Compound	Space group	System	Functional	Result
rhombohedral Bi6IrO12	R-3	-	r²SCAN	bulk modulus 76 GPa
monoclinic Ir2Ge5	C2/c	F_{i}	r²SCAN	binding energy of one added F atom 1.86 eV; volume that one added F atom takes up 10.8 Å³; change of the cell's net moment with one F atom added 0.00 μB
Co3Sn2	R-3m	(01-12) surface	r²SCAN	surface energy 1.1 J/m2
tetragonal ordered Mg0.2Zn0.8Se (210)	I-4	-	r2SCAN+rVV10	surface energy 0.6 J/m2